Calculated properties

La2Au in Pnma, r2SCAN structure, axes b < a < c; LAK; Sharvin conductance per unit area through the (111) plane 0.396 ×10¹⁵ S/m²
cubic Au$_{4}$Al intermetallic in P2$_{1}$3, r2SCAN structure; LAK; Sharvin conductance per unit area through the (001) plane 0.329 ×10¹⁵ S/m²; Sharvin conductance per unit area through the (110) plane 0.333 ×10¹⁵ S/m²; Sharvin conductance per unit area through the (111) plane 0.336 ×10¹⁵ S/m²
orthorhombic Ba$_{2}$BiSb$_{2}$ (barium bismuth antimonide) in Immm, r2SCAN structure, axes a < b < c; GGA-PBEsol (remark: without dispersion, so weakly bound layers or chains may lie too far apart); Sharvin conductance per unit area through the (001) plane 0.0743 ×10¹⁵ S/m²; Sharvin conductance per unit area through the (100) plane 0.211 ×10¹⁵ S/m²; Sharvin conductance per unit area through the (010) plane 0.437 ×10¹⁵ S/m²; Sharvin conductance per unit area through the (110) plane 0.305 ×10¹⁵ S/m²; Sharvin conductance per unit area through the (101) plane 0.197 ×10¹⁵ S/m²; Sharvin conductance per unit area through the (011) plane 0.354 ×10¹⁵ S/m²
hexagonal Li$_{2}$CuAs (lithium copper arsenide) in P6$_{3}$/mmc, r2SCAN structure; LAK; Sharvin conductance per unit area through the (0001) plane 0.0476 ×10¹⁵ S/m²; Sharvin conductance per unit area through the (10-10) plane 0.121 ×10¹⁵ S/m²; Sharvin conductance per unit area through the (11-20) plane 0.121 ×10¹⁵ S/m²; Sharvin conductance per unit area through the (10-11) plane 0.114 ×10¹⁵ S/m²
epsilon-Cu3Sn in Pmmn, r2SCAN structure, axes a < c < b; GGA-PBEsol; Sharvin conductance per unit area through the (001) plane 0.733 ×10¹⁵ S/m²; Sharvin conductance per unit area through the (100) plane 0.750 ×10¹⁵ S/m²; Sharvin conductance per unit area through the (010) plane 0.798 ×10¹⁵ S/m²; Sharvin conductance per unit area through the (110) plane 0.793 ×10¹⁵ S/m²; Sharvin conductance per unit area through the (101) plane 0.785 ×10¹⁵ S/m²; Sharvin conductance per unit area through the (011) plane 0.755 ×10¹⁵ S/m²
hexagonal Zr$_{5}$ZnSn$_{3}$ intermetallic in P6$_{3}$/mcm, r2SCAN structure; r²SCAN with spin–orbit coupling; Sharvin conductance per unit area through the (0001) plane 0.506 ×10¹⁵ S/m²; Sharvin conductance per unit area through the (10-10) plane 0.216 ×10¹⁵ S/m²; Sharvin conductance per unit area through the (11-20) plane 0.219 ×10¹⁵ S/m²; Sharvin conductance per unit area through the (10-11) plane 0.435 ×10¹⁵ S/m²
Hf2CuGe4 in Cmcm, r2SCAN structure, axes c < a < b; GGA-PBEsol; Sharvin conductance per unit area through the (111) plane 0.357 ×10¹⁵ S/m²
cubic Li$_{2}$IrIn intermetallic in F-43m, r2SCAN structure; LAK; Sharvin conductance per unit area through the (001) plane 0.663 ×10¹⁵ S/m²; Sharvin conductance per unit area through the (110) plane 0.641 ×10¹⁵ S/m²; Sharvin conductance per unit area through the (111) plane 0.636 ×10¹⁵ S/m²
α-MoGe$_{2}$, r2SCAN structure, axes b < a < c; LAK; Sharvin conductance per unit area through the (001) plane 0.0571 ×10¹⁵ S/m²; Sharvin conductance per unit area through the (100) plane 0.0586 ×10¹⁵ S/m²; Sharvin conductance per unit area through the (010) plane 0.0597 ×10¹⁵ S/m²; Sharvin conductance per unit area through the (110) plane 0.0600 ×10¹⁵ S/m²; Sharvin conductance per unit area through the (101) plane 0.0605 ×10¹⁵ S/m²; Sharvin conductance per unit area through the (011) plane 0.0603 ×10¹⁵ S/m²
hexagonal NbRh$_{3}$ intermetallic in P6$_{3}$/mmc; LAK (remark: not checked against measurements); Sharvin conductance per unit area through the (0001) plane 0.813 ×10¹⁵ S/m²; Sharvin conductance per unit area through the (10-10) plane 0.743 ×10¹⁵ S/m²; Sharvin conductance per unit area through the (11-20) plane 0.739 ×10¹⁵ S/m²; Sharvin conductance per unit area through the (10-11) plane 0.867 ×10¹⁵ S/m²; direction-averaged specific Sharvin conductance 0.818 ×10¹⁵ S/m²
hexagonal Nb$_{5}$Si$_{3}$B in P6$_{3}$/mcm, r2SCAN structure; HSE; Sharvin conductance per unit area through the (0001) plane 0.490 ×10¹⁵ S/m²; Sharvin conductance per unit area through the (10-10) plane 0.421 ×10¹⁵ S/m²; Sharvin conductance per unit area through the (11-20) plane 0.427 ×10¹⁵ S/m²; Sharvin conductance per unit area through the (10-11) plane 0.464 ×10¹⁵ S/m²
hexagonal La$_{10}$Si$_{8}$O$_{3}$ in P6/mmm, r2SCAN structure; GGA-PBEsol; Sharvin conductance per unit area through the (0001) plane 0.237 ×10¹⁵ S/m²; Sharvin conductance per unit area through the (10-10) plane 0.213 ×10¹⁵ S/m²; Sharvin conductance per unit area through the (11-20) plane 0.212 ×10¹⁵ S/m²; Sharvin conductance per unit area through the (10-11) plane 0.243 ×10¹⁵ S/m²
Mo3S3Br in R-3, r2SCAN structure; r²SCAN; Sharvin conductance per unit area through the (0001) plane 0.191 ×10¹⁵ S/m²; Sharvin conductance per unit area through the (10-10) plane 0.203 ×10¹⁵ S/m²; Sharvin conductance per unit area through the (11-20) plane 0.206 ×10¹⁵ S/m²; Sharvin conductance per unit area through the (10-11) plane 0.201 ×10¹⁵ S/m²
orthorhombic YPtGe (yttrium platinum germanide) in Pnma, r2SCAN structure, axes b < a < c; HSE; Sharvin conductance per unit area through the (111) plane 0.473 ×10¹⁵ S/m²
orthorhombic I in Immm, r2SCAN structure, axes a < b < c; HSE (remark: without dispersion, so weakly bound layers or chains may lie too far apart; the lattice has imaginary phonons at 295 K in one or more functionals); Sharvin conductance per unit area through the (111) plane 0.600 ×10¹⁵ S/m²
hexagonal La$_{5}$Pb$_{3}$P (lanthanum lead phosphide) in P6$_{3}$/mcm, r2SCAN structure; r²SCAN with spin–orbit coupling (remark: its Fermi surface is small, so slight doping could change this greatly); Sharvin conductance per unit area through the (0001) plane 0.0204 ×10¹⁵ S/m²; Sharvin conductance per unit area through the (10-10) plane 0.0184 ×10¹⁵ S/m²; Sharvin conductance per unit area through the (11-20) plane 0.0183 ×10¹⁵ S/m²; Sharvin conductance per unit area through the (10-11) plane 0.0199 ×10¹⁵ S/m²
hexagonal YAuGe (yttrium gold germanide) in P6$_{3}$mc, r2SCAN structure; GGA-PBEsol; Sharvin conductance per unit area through the (0001) plane 0.0521 ×10¹⁵ S/m²; Sharvin conductance per unit area through the (10-10) plane 0.0862 ×10¹⁵ S/m²; Sharvin conductance per unit area through the (11-20) plane 0.0874 ×10¹⁵ S/m²; Sharvin conductance per unit area through the (10-11) plane 0.0804 ×10¹⁵ S/m²
ZrPtGa in P-62m, r2SCAN structure; GGA-PBEsol; Sharvin conductance per unit area through the (0001) plane 0.528 ×10¹⁵ S/m²; Sharvin conductance per unit area through the (10-10) plane 0.0722 ×10¹⁵ S/m²; Sharvin conductance per unit area through the (11-20) plane 0.0717 ×10¹⁵ S/m²; Sharvin conductance per unit area through the (10-11) plane 0.456 ×10¹⁵ S/m²
ThCr2Si2-type BaRu2As2 in I4/mmm, r2SCAN structure; GGA-PBEsol; Sharvin conductance per unit area through the (001) plane 0.218 ×10¹⁵ S/m²; Sharvin conductance per unit area through the (100) plane 0.298 ×10¹⁵ S/m²; Sharvin conductance per unit area through the (110) plane 0.286 ×10¹⁵ S/m²; Sharvin conductance per unit area through the (101) plane 0.296 ×10¹⁵ S/m²; Sharvin conductance per unit area through the (111) plane 0.284 ×10¹⁵ S/m²
orthorhombic NbNiP (niobium nickel phosphide) in Pnma, r2SCAN structure, axes b < a < c; HSE; Sharvin conductance per unit area through the (001) plane 0.169 ×10¹⁵ S/m²; Sharvin conductance per unit area through the (100) plane 0.150 ×10¹⁵ S/m²; Sharvin conductance per unit area through the (010) plane 0.157 ×10¹⁵ S/m²; Sharvin conductance per unit area through the (110) plane 0.159 ×10¹⁵ S/m²; Sharvin conductance per unit area through the (101) plane 0.166 ×10¹⁵ S/m²; Sharvin conductance per unit area through the (011) plane 0.161 ×10¹⁵ S/m²
orthorhombic LiRh$_{3}$ intermetallic in Imm2, r2SCAN structure, axes a < c < b; GGA-PBEsol; Sharvin conductance per unit area through the (111) plane 1.30 ×10¹⁵ S/m²
D0c Pt$_{3}$Al, r2SCAN structure; HSE (remark: the lattice has imaginary phonons at 295 K in one or more functionals); Sharvin conductance per unit area through the (001) plane 0.512 ×10¹⁵ S/m²; Sharvin conductance per unit area through the (100) plane 0.589 ×10¹⁵ S/m²; Sharvin conductance per unit area through the (110) plane 0.610 ×10¹⁵ S/m²; Sharvin conductance per unit area through the (101) plane 0.586 ×10¹⁵ S/m²; Sharvin conductance per unit area through the (111) plane 0.599 ×10¹⁵ S/m²
HfMoGe in Pnma, r2SCAN structure, axes b < a < c; r²SCAN; Sharvin conductance per unit area through the (001) plane 0.351 ×10¹⁵ S/m²; Sharvin conductance per unit area through the (100) plane 0.340 ×10¹⁵ S/m²; Sharvin conductance per unit area through the (010) plane 0.287 ×10¹⁵ S/m²; Sharvin conductance per unit area through the (110) plane 0.305 ×10¹⁵ S/m²; Sharvin conductance per unit area through the (101) plane 0.338 ×10¹⁵ S/m²; Sharvin conductance per unit area through the (011) plane 0.293 ×10¹⁵ S/m²
tetragonal Sr$_{4}$In$_{2}$N (strontium indium nitride) in I4$_{1}$/amd, r2SCAN structure; LAK; Sharvin conductance per unit area through the (001) plane 0.0496 ×10¹⁵ S/m²; Sharvin conductance per unit area through the (100) plane 0.219 ×10¹⁵ S/m²; Sharvin conductance per unit area through the (110) plane 0.231 ×10¹⁵ S/m²; Sharvin conductance per unit area through the (101) plane 0.217 ×10¹⁵ S/m²; Sharvin conductance per unit area through the (111) plane 0.230 ×10¹⁵ S/m²